DFT results

reaction Ti(CH3NCH2)(N(CH3)2)3* → Ti(N(CH3)2)3* + CH3NCH2* on Si-terminated TiSi(210) (axes b < c < a)
functional: RPBE//rev-vdW-DF2
remark: this method puts whole depositions too far uphill
reaction energy at infinite separation of the adsorbed species: -1.12 eV

low-density amorphous structure of InGaZnO4 at 5.24 grams per cubic centimetre, Zn atom (bonded to 4 O; 2.38 Å from the defect) at an O vacancy holding two H (charge +2; as one H on metal and a hydroxyl; the missing O was bonded to 2 Ga and 1 Zn; nearest metals Ga at 1.8 Å, Zn at 2.0 Å, Ga at 2.7 Å, Zn at 3.1 Å and Zn at 3.6 Å)
functional: LAK on r²SCAN geometries
remark: such values missed their lab check; a learned potential made the glass
⁶⁷Zn quadrupole coupling constant (C_Q): -29.7 MHz

elementary step SiHF2* → SiHF* + F* on the Si-terminated (011) surface of MnP-type RhSi (axes b < a < c)
functional: optB88-vdW//rev-vdW-DF2
remark: not checked against measurements
reaction energy at infinite separation of the adsorbed species: -0.20 eV

MoO2I adsorbed on Mo(110) precovered with 6.2 O per nm², 1.12 nm² cell
functional: rev-vdW-DF2
remark: the layer rearranges into a higher form than its reference, and a lower one may exist
d_min(Mo_ads-Mo_surf): 2.55 Å
d(I_ads–Mo_surf), shortest: 2.98 Å
d(O_ads–Mo_surf), shortest: 2.02 Å
adsorbate Mo–I bond length: 2.91 Å
largest Mo-O bond length inside the adsorbate: 2.15 Å

anti-aligned PtSe2 bilayer in the AbC AcB registry, 2 GPa out-of-plane compression, bottom-to-top site notation, anions capitalized
functional: rev-vdW-DF2
remark: not checked against measurements
E_VBM − E_vac (top side): -5.102 eV
conduction band minimum relative to the top vacuum level: -4.723 eV

Si(100)(2×1) saturated with one OH/H pair per dimer (all OH on one side of the row), full inhibitor layer of butanethiol (bound by BuSH + OH* → C4H9S* + H2O), 1.18 nm² slab cell, inhibitor loading 3.4 molecules/nm²
functional: rev-vdW-DF2//r²SCAN+rVV10
remark: r2SCAN+rVV10 missed its lab check on layers' densities and losses; this layer may not form
mean ΔEr per molecule: -0.19 eV
ΔEr of re-attaching the weakest-held molecule: -0.14 eV

monoclinic HfO2 (space group P21/c), complex of an oxygen vacancy and a titanium dopant on a hafnium site, charge 0, spin 1, on the O site with 3 Hf at a mean 2.08 Å, about C1 symmetry, nucleus: O with 4 Hf at 2.10 to 2.30 Å, 6.01 Å from the atom with the most spin
functional: DFT-HSE06
principal component of A(¹⁷O) with the smallest absolute value: -5.03 MHz
¹⁷O A-tensor eigenvalue of intermediate magnitude: -5.04 MHz
largest-magnitude principal value of the ¹⁷O hyperfine tensor: -6.80 MHz
core correction A1c to the ¹⁷O Fermi-contact hyperfine coupling: 0.34 MHz

CH2CH2OH* → CH2CHOH* + H* on Cu(111)
functional: r²SCAN+rVV10//rev-vdW-DF2
remark: not checked against measurements
reaction energy at infinite separation of the adsorbed species: 0.06 eV

a-SiO2 (4.1 OH/nm²), reaction O-H* + Hf(NO3)4 → O-Hf(NO3)3* + HNO3 at a full inhibitor layer of acetic acid (bound by AcOH + OH* → C2H3O2* + H2O; 3.4 per nm²), less one molecule per cell,, supercell area of 1.45 nm²
functional: r²SCAN+rVV10
remark: one patch of a glass that a learned potential made; the slab has a lower form
net Bader charge of the reacting H atom at the TS: 0.64 e
net Bader charge of the reacting Hf atom at the TS: 2.73 e

reaction Cu(acac)2* → Cu(CH3C(O)CHC(CH2)O)(acac)* + H* on Al-terminated θ-CuAl2(001), acac: acetylacetonate
functional: rev-vdW-DF2
remark: it probably has a faster way to split
r(C···H) of the scissile bond in the transition structure: 1.62 Å
rigid-slab imaginary frequency at the first-order saddle point, given as a positive number: 1008 cm⁻¹
net adsorbate charge at the transition state from Bader analysis: -3.13 e
ZPE correction to the forward barrier: -0.15 eV

bare Ru(0001), reaction Ta(NMe2)5 → C10H29N5Ta* + H* (by C-H scission; Ta(NMe2)5 = pentakis(dimethylamido)tantalum) at a full inhibitor layer of bis(dimethylamino)dimethylsilane (bound by SiMe2(NMe2)2 → SiC6H17N2* + ½ H2; 1.9 per nm²), less one molecule per cell,, 1.57 nm² cell, gas at 10 Pa
functional: transition-state theory on rev-vdW-DF2//r²SCAN+rVV10
remark: not checked against measurements; with estimated vibrations
Arrhenius activation energy of the reaction from the adsorbed state at 250 °C: 0.29 eV
log10[k(250 °C)/s⁻¹] for the adsorbed precursor state reacting: 6.8
log10 of the rate constant of the reverse reaction in s⁻¹ at 250 °C: 7.9
log10 of the reaction probability per surface collision at 250 °C: -4.0

Pt(111) with adsorbed COOH
functional: RPBE//rev-vdW-DF2
remark: the same calculation in rev-vdW-DF2 missed its lab check
formation energy relative to H2O(g), CH4(g) and H2(g): 2.22 eV